Computed values

## Cu2In2Te3S (space group C2), +0.8% uniaxial strain along [001]
HSE results
theoretical lowest direct band-gap energy E_dir: 1.024 eV
E(ε) − E(0): 0.159 meV atom⁻¹
longitudinal stress in uniaxial tension (+) or compression (−): 0.225 GPa

## Ga₂SeSTe (space group Cc), +4.5% shear, axes [010] and [001]
B1WC results
theoretical lowest direct band-gap energy E_dir: 2.709 eV
median ħω of optical transitions: 5.949 eV

## spinel zinc gallium oxide (space group Fd-3m), +0.5% (001) biaxial strain
M08-HX results
theoretical lowest direct band-gap energy E_dir: 8.132 eV

## beryllium diphosphide (space group P2₁/c), -0.5% (010) biaxial strain
GLLB-SC results
theoretical lowest direct band-gap energy E_dir: 1.708 eV